{"compound": "tetragonal Sc₄Nb₄Sn₃Ge", "space_group": "I4mm, No. 107", "method": "r²SCAN", "density of states within about 0.4 eV of the Fermi level [states/eV per atom]": 0.752}